First-principles data

DFT (r2SCAN) gives Si on Hf's site next to Si on Hf's site in HfO2 (Pca21) (charge -2, C1 symmetry, local vibrational mode: the 3rd highest of 7) a modal KE fraction (O neighbour, 1.64 Å from defect Si) of 0.25, an E<sub>kin</sub>(atom)/E<sub>kin</sub>(mode) for the defect Si farther from its nearest O of 0.19, a modal KE fraction (O neighbour, 1.66 Å from defect Si) of 0.15, a modal KE fraction (O neighbour, 1.63 Å from defect Si) of 0.10, a modal KE fraction (O neighbour, 1.69 Å from defect Si) of 0.09 and a modal KE fraction (O neighbour, 1.67 Å from defect Si) of 0.07.
r²SCAN on HSE06 geometries predicts that the Li-In pair (Li<sub>Ga</sub>–In<sub>Ga</sub>) in monoclinic Ga<sub>2</sub>O<sub>3</sub> (charge -1, spin 1/2, on the Ga site with 4 O at a mean 1.84 Å and the Ga site with 6 O at a mean 2.00 Å, about C1 symmetry, nucleus: Ga with 6 O at 1.92 to 2.07 Å, 1.98 Å from the atom with the most spin) (remark: the sign means little, as η is near 1) has a ⁶⁹Ga nuclear quadrupole coupling eQV_zz/h of -5.45 MHz.
DFT (PBEsol) predicts that the band of the O-H stretch of OH bonded to Ge (one mode per cell) at the reacting site before the step Ge-O-H* + Hf(NMe2)4 → Ge-O-Hf(NMe2)3* + HNMe2 (earlier: GeCl4 binds at O-H and loses Cl as HCl, then H2O replaces the grafted group's Cl with OH, releasing HCl (three times)) on α-cristobalite SiO<sub>2</sub>(101) with a single-silanol density of 4.9 nm⁻² (1.6 nm² cell) has a mean length of the bonds involved in the stretch of 0.974 Å.
DD-r²SCAN gives a B substitutional on Si in sinoite (Si<sub>2</sub>N<sub>2</sub>O) (net spin 2 μB at charge +1 and 1 μB at charge 0) (remark: such barriers missed their lab check, and real ones can be far lower) a Marcus activation energy for hole capture by the defect in charge state 0 of 0.00 eV.
DFT (PBEsol) gives diffusion of the pair of substitutional W and a vacancy on Ta sites in bulk WC-type TaN (remark: not checked against measurements; not relaxed in its magnetic state) a migration activation energy of 3.89 eV.
HISS predicts that a missing oxygen atom near the interface of o-HfO<sub>2</sub>(100) on a-Al<sub>2</sub>O<sub>3</sub> (0.8 Å into the orthorhombic HfO2 from interface 1, at a site bonded to 1 Al + 2 Hf) (remark: one site in one model; shallow levels aren't counted; a charge that is stable in HSE06 wasn't tried in r2SCAN) has an equilibrium defect charge state for E<sub>F</sub> at the orthorhombic HfO<sub>2</sub> VBM of 2 e and a stable charge state (E<sub>F</sub> at CBM of orthorhombic HfO<sub>2</sub>) of -2 e.
PBEsol ΔSCF on HSE06 geometries gives an O atom (bonded to 2 Si at 1.61 to 1.62 Å with an angle of 138°; 3.8 Å from the defect's centre; 0.3 Å into the Si from the interface) at C on Si's site with added H (charge 0; spin moment 1 μB; 3.7 Å into the Si from the interface) in a stack of SiO<sub>2</sub> layer on the (001) surface of silicon (remark: atoms' shifts narrowly missed their lab check; one small model of the interface; includes this model's interface dipole) an O 1s binding energy shift due to initial-state effects, relative to the line averaged over the interior of the amorphous SiO<sub>2</sub> before the defect is introduced of -0.11 eV and a core-hole relaxation contribution to the O 1s chemical shift vs. the defect-free a-SiO<sub>2</sub> interior average of -0.91 eV.
DFT (r2SCAN) gives fcc Cu Σ5(210)[001] STGB (Ni on a host site at the boundary) (one Ni atom per 0.14 nm² of boundary, pulled along its normal at 0 K with the lateral lattice held, 30-site bicrystal 3.6 Å across at its narrowest with boundaries 12 Å apart) (remark: not checked against measurements; the boundary hardly binds this guest, so it's unlikely to reach this coverage; too small to tell from the scatter between runs) a gain in theoretical tensile strength over the clean boundary (negative if weakened) of -0.8 %.
ωB97M-V/SMD//B3LYP-D4 gives the third transition state in the aqueous cleavage of the Si-O bond of SiF3-OSiH3 (a cluster model of SiO2) by water (2 further explicit waters, in pure water, associative path; at this point: H transfer) a Wiberg bond index of the Si–O bond to the leaving group of 0.46, an IAO-derived charge of the silicon center of 2.02 e and an IAO partial charge of the leaving oxygen atom of -0.90 e.
r²SCAN+rVV10 gives an O-vacancy defect close to the Al<sub>2</sub>O<sub>3</sub> (amorphous)/SnO(001) heterointerface (2.8 Å into the SnO from interface 2, at a site bonded to 4 Sn) (remark: one site in one model; one charge is only metastable; not converged with the cell's size; the same calculation in HSE06 missed its lab check) a thermodynamic charge-state transition energy (+2/+1) from the valence band top of SnO of -0.42 eV.
r²SCAN+rVV10 predicts that the SiH<sub>2</sub>I<sub>2</sub> adsorption complex on an isolated two-dimensional WSe<sub>2</sub> single layer (coverage 0.66 per nm², intact) (remark: not checked against measurements) has an adsorption energy E<sub>ads</sub> (negative = exothermic) of -0.43 eV.
RPBE//rev-vdW-DF2 gives CH<sub>3</sub>CH(CH<sub>3</sub>)OH* → CH<sub>3</sub>CH(CH<sub>2</sub>)OH* + H* on Mo(110) precovered with 10.7 CO/nm² (1.12 nm² cell) (remark: it binds differently on the clean surface) a transition-state destabilization relative to the clean surface, both energies referenced to the gas (positive = less stable) of 2.26 eV.